Computed values

crystal; space group; case; theory; remark; result
amorphous SiO2 on amorphous InGaZnO4 (model 2); -; "O atom (bonded to 2 Si at 1.59 to 1.62 Å with an angle of 133°; 4.9 Å from the defect's centre; 4.7 Å into the amorphous SiO2 from the interface) at an O vacancy (charge 0; 4.4 Å into the amorphous SiO2 from the interface) in a stack"; HSE06 ΔSCF; "atoms' shifts narrowly missed their lab check; one small model of the interface; includes this model's interface dipole"; ΔBE(O 1s) vs. the interior mean of defect-free amorphous InGaZnO₄ 2.04 eV
amorphous gallium zinc oxide with an atomic Ga:Zn ratio of 1:1; -; "Ga atom (bonded to 4 O; 3.71 Å from the defect) at an O vacancy holding two H (charge +2; as one H on metal and a hydroxyl; the missing O was bonded to 2 Ga and 2 Zn; nearest metals Ga at 1.8 Å, Zn at 2.6 Å, Zn at 2.9 Å, Ga at 3.0 Å and Zn at 3.1 Å)"; HSE06 on r2SCAN geometries; "such values missed their lab check; a learned potential made the glass; the sign means little, as η is near 1"; gallium-71 quadrupolar coupling C_Q 12.2 MHz
C2 adsorbed on Rh(211); -; -; RPBE//rev-vdW-DF2; the same calculation in rev-vdW-DF2 missed its lab check; E_form using CH₄ gas and H₂ gas as references 3.19 eV
low quartz (SiO₂); -; substitutional F on the O site paired with an interstitial H atom, charge 0, C1 symmetry, local vibrational mode: the 4th highest of 4, a bend or wag of H across its bond to Si, in a phonon gap; r2SCAN; its lab check passed, but had no case like this; "harmonic wavenumber 922 1/cm; ω_harm (²⁸Si → ³⁰Si at one Si 1.44 Å from defect H) 919 1/cm"
CHNH(a) → CH(a) + NH(a) on the molybdenum (111) surface; -; -; optB88-vdW//rev-vdW-DF2; the same calculation in rev-vdW-DF2 missed its lab check; Ea from the adsorbed reactant 0.39 eV
isolated Cu⁰–Cd⁰ atom pair; -; energetically lowest electronic state obtained; scalar-relativistic r2SCAN; -; "ΔE from the lowest to the next-lowest electronic configuration found at R = 0.4 Å 0.18 eV; ΔE from the lowest to the next-lowest electronic configuration found at R = 0.45 Å 0.27 eV; ΔE from the lowest to the next-lowest electronic configuration found at R = 0.5 Å 0.02 eV; ΔE from the lowest to the next-lowest electronic configuration found at R = 0.7 Å 0.73 eV; ΔE from the lowest to the next-lowest electronic configuration found at R = 0.8 Å 0.14 eV; ΔE from the lowest to the next-lowest electronic configuration found at R = 0.9 Å 0.70 eV"
Hf₂Ga; I4/mcm; after r2SCAN structural relaxation; PBEsol; -; "(ρ₀λ)_a, constant mean free path 14.9 ×10⁻¹⁶ Ω m²; ρ₀λ product along c (constant mean free path approximation) 8.31 ×10⁻¹⁶ Ω m²; product of bulk resistivity and electron mean free path ρ0λ (constant λ, conductivity averaged over directions) 11.8 ×10⁻¹⁶ Ω m²"
H₂ adsorbed on the Ru(0001) surface at an ethylbenzene precoverage of 1.9 nm⁻²; -; 1.59 nm² cell, PhEt: ethylbenzene; optB88-vdW//rev-vdW-DF2; "the same calculation in rev-vdW-DF2 missed its lab check on clean surfaces; an adsorbed state may be short-lived"; ΔE_ads (negative for stable adsorption) -0.33 eV